formula, space group, functional, calculated band gap [eV]
orthorhombic AuCuSn2, "Pmma, #51", RPBE, 0.00